β-silicon nitride [P63/m, hexagonal], substitutional Pd impurity at the Si site, total magnetic moment 2 μB for q = 0 and 3 μB for q = -1 by HISS (remark: the spin is unsure) → mass-weighted atomic displacement between the relaxed 0 and -1 charge states 1.79 amu^½ Å, ΔR_max between charge states 0 and -1 0.15 angstrom
AlN (aluminum nitride), substitutional Si impurity at the N site, total magnetic moment 2 μB for q = +1 and 1 μB for q = 0 by hybrid DFT (HSE06) → mass-weighted atomic displacement between the relaxed +1 and 0 charge states 1.72 amu^½ Å, ΔR_max between charge states +1 and 0 0.24 angstrom
monoclinic hafnium oxide [P21/c, monoclinic], substitutional As impurity at the O site, 3-fold Hf-coordinated O site, mean distance 2.08 Å, total magnetic moment 0 μB for q = +1 and 1 μB for q = 0 by HISS (remark: it has rearranged away from the named sites; one charge is never the lowest (negative U)) → mass-weighted atomic displacement between the relaxed +1 and 0 charge states 5.28 amu^½ Å, ΔR_max between charge states +1 and 0 0.49 angstrom
Si (silicon), Ni-Zn pair (Ni(i)–Zn(Si)), total magnetic moment 2 μB for q = 0 and 1 μB for q = -1 by DFT (r2SCAN) (remark: the spin is unsure) → mass-weighted atomic displacement between the relaxed 0 and -1 charge states 1.43 amu^½ Å, ΔR_max between charge states 0 and -1 0.09 angstrom
wurtzite GaN [P63mc], interstitial O, net spin 1 μB at charge -1 and 0 μB at charge -2, in a metastable form at charge -2 by HISS (remark: one charge is never the lowest (negative U)) → mass-weighted atomic displacement between the relaxed -1 and -2 charge states 3.10 amu^½ Å, ΔR_max between charge states -1 and -2 0.44 angstrom
4H-silicon carbide [P63mc, hexagonal], substitutional Au impurity at the Si site, at the h site of Si, total magnetic moment 1 μ_B for q = -2 and 0 μ_B for q = -3 by HISS → mass-weighted atomic displacement between the relaxed -2 and -3 charge states 0.79 amu^½ Å, ΔR_max between charge states -2 and -3 0.05 angstrom
GaAs (gallium arsenide), vacancy-Si pair (V(As)–Si(Ga)), total magnetic moment 0 μB for q = 0 and 1 μB for q = -1 by HISS (remark: the same atoms are lower as another defect) → mass-weighted atomic displacement between the relaxed 0 and -1 charge states 5.07 amu^½ Å, ΔR_max between charge states 0 and -1 0.56 angstrom
HfSiO4 [I41/amd], vacancy of Hf, net spin 1 μB at charge +1 and 0 μB at charge 0 by DD-r²SCAN → mass-weighted atomic displacement between the relaxed +1 and 0 charge states 2.67 amu^½ Å, ΔR_max between charge states +1 and 0 0.17 angstrom